Calculated properties

Crystal & Space group & System & Method & Remark & Specific surface energy [J/m2] & experimental value \\
\hline
(11$\bar{2}$0)-oriented IrMo surface & P$\bar{6}$m2, no. 187 & t$_{film}$ = 8.2 Å & DFT (PBEsol) & doubtful: it includes the strain energy of another functional's geometry & 3.44 & - \\
(010)-oriented ordered Hf$_{0.5}$Zr$_{0.5}$O$_{2}$ surface & P2$_{1}$/m, no. 11 & t$_{film}$ = 7.2 Å & DFT (PBEsol) & doubtful: it includes the strain energy of another functional's geometry & 1.11 & - \\
(111)-oriented Mo surface & - & t$_{film}$ = 8.1 Å & DFT (PBE) & doubtful: it includes the strain energy of another functional's geometry & 3.09 & Mo (Im-3m): mean surface energy 1.96 J/m² (solid at melting point) \\
(11$\bar{2}$0)-oriented ordered NiSb$_{0.5}$As$_{0.5}$ surface & P$\bar{6}$m2, no. 187 & t$_{film}$ = 5.6 Å & MACE-MPA-0 (machine-learned potential) & - & 0.91 & - \\
(111)-oriented Cu surface & - & t$_{film}$ = 8.4 Å & PW91 & doubtful: it includes the strain energy of another functional's geometry & 1.30 & Cu (Fm-3m): mean surface energy 1.6 J/m² (solid just below melting point, approximate) \\
(11$\bar{2}$0)-oriented ordered CdSe$_{0.5}$Te$_{0.5}$ surface & R3m, no. 160 & t$_{film}$ = 6.7 Å & DFT (PBEsol) & - & 0.31 & - \\
(010)-oriented MoW$_{5}$ surface & Cmmm, no. 65 & t$_{film}$ = 8.9 Å & optB88-vdW & doubtful: it includes the strain energy of another functional's geometry & 3.35 & - \\
PdCo2 & P63/mmc & (10-10) surface, 10.9 Å film & MEAM (force field) & - & 1.99 & - \\
(11$\bar{2}$0)-oriented In$_{3}$NPAs surface & P3m1, no. 156 & t$_{film}$ = 4.0 Å & DFT (PBE) & doubtful: it includes the strain energy of another functional's geometry & 0.34 & - \\
(010)-oriented Ni$_{3}$Pd$_{2}$Co surface & Amm2, no. 38 & t$_{film}$ = 3.7 Å & DFT (PBE) & - & 1.83 & - \\
(11$\bar{2}$0)-oriented ordered Hg$_{0.5}$Zn$_{0.5}$S$_{0.5}$Se$_{0.5}$ surface & R3m, no. 160 & t$_{film}$ = 4.1 Å & DFT (PBE) & doubtful: it includes the strain energy of another functional's geometry & 0.16 & - \\
(11$\bar{2}$0)-oriented YbBaPBr surface & R3m, no. 160 & t$_{film}$ = 4.4 Å & DFT (r2SCAN) & doubtful: it includes the strain energy of another functional's geometry & 0.56 & - \\
(11$\bar{2}$0)-oriented GaInNAs surface & R3m, no. 160 & t$_{film}$ = 3.8 Å & DFT (PBE) & - & 0.43 & - \\
(100)-oriented Ag$_{2}$Pd surface & C2/m, no. 12 & t$_{film}$ = 4.6 Å & SevenNet-0 (machine-learned potential) & - & 1.03 & - \\
(010)-oriented SnGeSb$_{2}$Te$_{5}$ surface & Cm, no. 8 & t$_{film}$ = 6.2 Å & DFT (PBE) & - & 0.08 & - \\
(010)-oriented ordered AlP$_{0.2}$As$_{0.6}$Sb$_{0.2}$ surface & Cm, no. 8 & t$_{film}$ = 6.1 Å & DFT (PBEsol) & - & 0.83 & - \\
(10$\bar{1}$0)-oriented CuAuSb$_{2}$ surface & P$\bar{3}$m1, no. 164 & t$_{film}$ = 7.4 Å & PBEsol+D3 & doubtful: it includes the strain energy of another functional's geometry & 0.96 & - \\
(100)-oriented Fe$_{2}$YSi$_{2}$ surface & I4/mmm, no. 139 & t$_{film}$ = 5.9 Å & SevenNet-0 (machine-learned potential) & - & 1.90 & - \\
rock-salt InN & Fm-3m & (001) surface, 13.9 Å film & DFT (r2SCAN) & doubtful: it includes the strain energy of another functional's geometry & 0.99 & - \\
In4AlAs5 & R3m & (11-20) surface, 8.5 Å film & DFT (PBEsol) & - & 0.55 & - \\
(001)-oriented LiF surface & - & t$_{film}$ = 17.6 Å & DFT (PBE) & doubtful: it includes the strain energy of another functional's geometry & 0.17 & LiF (Fm-3m): surface energy 0.34 J/m² (experimental) \\
(10$\bar{1}$0)-oriented Al$_{2}$InScO$_{6}$ surface & P$\bar{3}$m1, no. 164 & t$_{film}$ = 5.6 Å & SevenNet-l3i5 (machine-learned potential) & - & 0.85 & - \\
AgInSe2 & P4/nmm & (100) surface, 3.9 Å film & DFT (r2SCAN) & doubtful: it includes the strain energy of another functional's geometry & 0.12 & - \\
(11$\bar{2}$0)-oriented MgLiH$_{3}$ surface & R3c, no. 161 & t$_{film}$ = 5.0 Å & PBE+D3 & doubtful: it includes the strain energy of another functional's geometry & 0.85 & - \\
(11$\bar{2}$0)-oriented CoPdO$_{2}$ delafossite surface & - & t$_{film}$ = 8.4 Å & DFT (PBE) & doubtful: it includes the strain energy of another functional's geometry & 1.49 & - \\
(001)-oriented orthorhombic NiGe surface & Pnma, no. 62 & t$_{film}$ = 11.5 Å & DFT (PBE) & doubtful: it includes the strain energy of another functional's geometry & 1.42 & - \\
(110)-oriented rock-salt ZrN surface & - & t$_{film}$ = 6.4 Å & DFT (PBE) & doubtful: it includes the strain energy of another functional's geometry & 2.69 & - \\
(11$\bar{2}$0)-oriented FeNi surface & R$\bar{3}$m, no. 166 & t$_{film}$ = 5.0 Å & EAM (force field) & - & 1.85 & - \\
(110)-oriented TlCuSe$_{2}$ surface & I$\bar{4}$2d, no. 122 & t$_{film}$ = 6.2 Å & CHGNet 0.3.0 (machine-learned potential) & - & 0.15 & - \\
(10$\bar{1}$0)-oriented cinnabar-type HgSe surface & - & t$_{film}$ = 13.5 Å & PET-MAD-S 1.6 (machine-learned potential) & - & 0.35 & - \\
Ni3Si & Pm-3m & (111) surface, 4.0 Å film & DFT-LDA & doubtful: it includes the strain energy of another functional's geometry & 2.36 & - \\
(110)-oriented Heusler GaPd$_{2}$Li surface & Fm$\bar{3}$m, no. 225 & t$_{film}$ = 10.5 Å & DFT (PBE) & doubtful: it includes the strain energy of another functional's geometry & 0.99 & - \\